Computed values

Task: estimate the r2SCAN meta-GGA result for EuN2O2Si2 (Cmc2_1, no. 36).
Answer: volume 12.2 Å^3/atom

Q: What does PBEsol+DMFT at 600 K give for ZnFeO3 (P-1) (double counting: following, kelvin: 600)?
A: The magnetic-ion share of the DOS at whichever edge of that gap has the smaller share is 42 %.

Task: estimate the r²SCAN+rVV10 result for I7LaRaSr (C2/m, no. 12).
Answer: formation energy per atom -1.82 eV atom⁻¹

Q: What does r2SCAN meta-GGA give for SrFeO4 (I41/a)?
A: The volume is 13.7 Å^3/atom.